formula	symmetry	case	functional	remark	result
formation of Co(CH₂CHCH)* and H* from Co(CH₂CHCH₂)* on the Co/Si-terminated CoSi(100) slab at an initial coverage of 15.4 Si* per nm²	-	1.17 nm² surface supercell	harmonic transition-state theory on rev-vdW-DF2	this method missed its lab check on clean surfaces' barriers; the surface itself rearranges; the layer rearranges into a higher form than its reference, and a lower one may exist; the barrier may be too low, as DFT didn't follow the whole path	log10 of the rate constant of the forward reaction in s⁻¹ at 200 °C 1.5; log10 of the rate constant of the forward reaction in s⁻¹ at 300 °C 3.5; log10 of the rate constant of the forward reaction in s⁻¹ at 400 °C 4.9; log10 of the reverse reaction rate per site in s⁻¹ at unit coverages and 300 °C 3.1
Y₄C₅	Pbam	at the r2SCAN equilibrium geometry, lattice constants ordered c < a < b	r²SCAN + Boltzmann transport with a constant relaxation time	this method missed its lab check on Hall coefficients for a constant mean free path	weak-field ordinary Hall coefficient at 295 K with the magnetic field along the a axis -3.85 ×10⁻¹⁰ m³/C; ordinary low-field Hall coefficient R_H for B ∥ b at 295 K (negative for electrons) -3.68 ×10⁻¹⁰ m³/C; low-field ordinary R_H (295 K, H ∥ c) 11.2 ×10⁻¹⁰ m³/C; direction-averaged initial slope dρ_H/dB of the ordinary Hall resistivity at 295 K (negative if electron-like) 1.23 ×10⁻¹⁰ m³/C